Computed values

| Formula | Symmetry | Functional | Atomic volume [Å³/atom] |
|---|---|---|---|
| triclinic Cl8O3P2Sn | P-1 | r²SCAN+rVV10 | 23.1 |